DFT results

Within rev-vdW-DF2, RuOF adsorbed on Ru(0001) precovered with 7.9 O per nm² (1.02 nm² cell) (remark: this method missed its lab check on clean surfaces) is found to have an Ead (negative = bound) of -3.78 eV and an adsorption energy penalty vs. the clean surface (positive = weaker binding) of 1.19 eV. Hf(MeCp)2Me(OMe) adsorbed on α-cristobalite SiO2(101) with 4.9 single silanols per nm² (coverage 0.61 per nm², intact) was studied in rev-vdW-DF2//r2SCAN+rVV10 (remark: the same calculation in r2SCAN+rVV10 missed its lab check), where its energy of adsorption, negative when adsorption is favorable equals -1.00 eV. BuOH adsorbed on 4H-SiC(0001), with one OH on each top Si atom (intact molecule, surface coverage 1.02 nm^-2) was studied in rev-vdW-DF2//r2SCAN+rVV10 (remark: not checked against measurements; an idealized termination), where its energy of adsorption, negative when adsorption is favorable equals -0.62 eV. atomic O adsorbed on β-Si3N4(0001) with 6.0 Si-H and 6.0 NH per nm² (coverage of 0.67 nm⁻²) was studied in ωB97M-V//r2SCAN+rVV10 (remark: not checked against measurements; at best metastable, as a reacted form is lower in r2SCAN+rVV10; a bond of the surface opens), where its energy of adsorption, negative when adsorption is favorable equals -2.56 eV and its Ead referenced to 0.5 O2 equals 0.11 eV. TMA on the clean W(110) surface (intact molecule, surface coverage 0.88 nm^-2) was studied in rev-vdW-DF2 (remark: the same calculation in r2SCAN+rVV10 missed its lab check; counts from the monomer, though the vapour can be largely dimers; at best metastable, as a reacted form is lower in r2SCAN+rVV10), where its energy of adsorption, negative when adsorption is favorable equals -1.88 eV. Within RPBE, atomic nitrogen adsorbed on the clean (111) facet of Ir (coverage of 0.98 nm⁻²) (remark: the same calculation in r2SCAN+rVV10 missed its lab check) is found to have an energy of adsorption, negative when adsorption is favorable of -4.92 eV and an Ead referenced to 0.5 N2 of 0.14 eV. Within rev-vdW-DF2, CH3I adsorbed on Ru/Si-terminated CsCl-type RuSi(110) (remark: this method missed its lab check) is found to have an Ead (negative = bound) of -0.84 eV and a formation energy relative to CH4(g), HI(g) and H2(g) of -0.18 eV. Within rev-vdW-DF2, SiH3I/C54-TiSi2(111) (Si-terminated, Si precoverage 15.4 nm⁻²) (1.36 nm² surface supercell) (remark: this method missed its lab check on clean surfaces; the layer is metastable) is found to have an Ead (negative = bound) of -0.50 eV. CH3I adsorbate on CoSi2(111), Si-terminated was studied in rev-vdW-DF2 (remark: this method missed its lab check), where its Ead (negative = bound) equals -0.45 eV and its formation energy relative to CH4(g), HI(g) and H2(g) equals 0.21 eV. Within ωB97M-V//r2SCAN+rVV10, GaEt3 adsorbed on bare amorphous InGaZnO4 (intact molecule, surface coverage 0.86 nm^-2) (remark: not checked against measurements; partly dissociated, with a bond stretched by over 18%; one small patch, and a learned potential made the glass; at best metastable, as a reacted form is lower in r2SCAN+rVV10) is found to have an energy of adsorption, negative when adsorption is favorable of -2.05 eV. distorted cubic TaN(100), bare, with adsorbed MoF6 (intact molecule, surface coverage 0.65 nm^-2) was studied in vdW-DF2 (remark: the same calculation in r2SCAN+rVV10 missed its lab check; the clean slab has a lower form in this method; the thin slab distorts; the surface is metastable, as it has a lower form; at best metastable, as a reacted form is lower in r2SCAN+rVV10), where its energy of adsorption, negative when adsorption is favorable equals -4.65 eV. Within rev-vdW-DF2//r2SCAN+rVV10, H2S adsorbed on bare Ge(100), with buckled dimers (p(2×2)) (coverage 0.78 per nm², intact) (remark: the same calculation in r2SCAN+rVV10 missed its lab check) is found to have an energy of adsorption, negative when adsorption is favorable of -0.66 eV.